DFT results

ordered Li2Zr0.5Ti0.5SiO5 (P4mm, No. 99), biaxial ε∥ = -1.2%, (001) plane by GGA-PBEsol -> calculated lowest direct band-gap energy E_dir 3.704 eV